Computed values

* Cs2La2TeS3 (P3m1, trigonal): r²SCAN+rVV10 valence-band hole effective mass within the ab plane 0.85 m_e
* KBe2AsH2 (Cmcm, orthorhombic): r²SCAN a-axis hole effective mass 0.49 m_e, effective hole mass along the crystallographic c axis 1.6 m_e, m_h* along b 1.8 m_e
* YSe3 (C2, monoclinic): r²SCAN+rVV10 effective hole mass 9° away from the [10−1] direction 1.9 m_e, m_h* along b 2.2 m_e, hole effective mass at 22 degrees from the direction perpendicular to the ab plane 2.7 m_e
* Tl4HoEr3S8 (R-3m, rhombohedral): r²SCAN+rVV10 valence-band hole effective mass within the ab plane 0.63 m_e, effective hole mass along the crystallographic c axis 0.19 m_e